{"compound": "model SiOCH: methylated a-SiO2, 2.8 Si-CH3 nm⁻², 1.4 OH nm⁻²", "system": "butanethiol adsorbed, 1.45 nm² supercell", "method": "r2SCAN+rVV10", "remark": "not checked against measurements; one patch of a glass that a learned potential made; the slab may have a lower form", "energy change on adsorption of the intact molecule (negative if bound) [eV]": -0.76}
{"compound": "pristine (100) surface of TiN", "system": "tetraisopropoxohafnium adsorbed, 1.78 nm² supercell", "method": "optB88-vdW//r2SCAN+rVV10", "remark": "not checked against measurements", "energy change on adsorption of the intact molecule (negative if bound) [eV]": -3.85}
{"compound": "clean Mo(110)", "system": "bis(acetylacetonato)dioxomolybdenum adsorbed on a full inhibitor layer of acetylacetone (enol) (bound by Hacac → C5H7O2* + ½ H2; 3.3 per nm²), 1.54 nm² supercell", "method": "optB88-vdW//r2SCAN+rVV10", "remark": "not checked against measurements", "energy change on adsorption of the intact molecule (negative if bound) [eV]": -1.09}
{"compound": "amorphous HfO2 (OH density 6.7 nm⁻²) bearing the surface product of Mo(CO)6 → Mo(CO)5* + CO", "system": "H2 adsorbed, 1.19 nm² supercell", "method": "optB88-vdW//r2SCAN+rVV10", "remark": "not checked against measurements; one patch of a glass that a learned potential made", "energy change on adsorption of the intact molecule (negative if bound) [eV]": -0.14}
{"compound": "bare Ru(0001)", "system": "RuO4 adsorbed on a full inhibitor layer of acetic acid (bound by AcOH → C2H3O2* + ½ H2; 7.6 per nm²), less one molecule per cell,, 1.57 nm² cell", "method": "r2SCAN+rVV10", "remark": "not checked against measurements", "energy change on adsorption of the intact molecule (negative if bound) [eV]": -4.32}
{"compound": "clean W(110)", "system": "tetrakis(dimethylamido)hafnium adsorbed on a full inhibitor layer of benzenethiol (bound by PhSH → C6H5* + S* + ½ H2; 2.0 per nm²), 1.48 nm² supercell", "method": "optB88-vdW//r2SCAN+rVV10", "remark": "not checked against measurements", "energy change on adsorption of the intact molecule (negative if bound) [eV]": -1.12}
{"compound": "a-Si3N4 surface bearing 4.3 NH2 groups and 4.3 NH groups per nm²", "system": "tricarbonyl(trimethylenemethane)ruthenium adsorbed on a full inhibitor layer of benzotriazole (bound by benzotriazole + NH2* → C6H4N3* + NH3; 3.4 per nm²), 1.16 nm² supercell", "method": "r2SCAN+rVV10", "remark": "not checked against measurements; one patch of a glass that a learned potential made; the slab has a lower form", "energy change on adsorption of the intact molecule (negative if bound) [eV]": -0.61}
{"compound": "Si(100)-(2×1), with one H on each dimer atom", "system": "SiHCl3 adsorbed, 1.18 nm² cell", "method": "ωB97M-V//r2SCAN+rVV10", "remark": "not checked against measurements", "energy change on adsorption of the intact molecule (negative if bound) [eV]": -0.38}